Task: estimate the LDA result for rhombohedral Nb2Pb3O8 [R-3m] (at the lattice parameters of Ba3Nb2O8).
Answer: electron effective mass 1.60 m_e

Q: What does r²SCAN give for cubic NbRb3Te4 [I-43m]?
A: The electron effective mass is 0.85 m_e.